Computed values

According to DFT-LDA, HfZr$_{2}$Ti$_{2}$N$_{5}$ in Immm (remark: doubtful: it includes the strain energy of another functional's geometry) has an enthalpy of mixing ΔH$_{mix}$ from the Immm end members HfZr$_{4}$N$_{5}$ and HfTi$_{4}$N$_{5}$ of 37.07 meV per atom.